Formula, Symmetry, Theory, Result
MgTi2CN2, No. 164, "r2SCAN, Reuss's bound at 300 K", bulk modulus in the Reuss approximation at room temperature from the r2SCAN meta-GGA 218.6 GPa
NaBeP, P63/mmc, DFT (r2SCAN), enthalpy of formation -0.6 eV/atom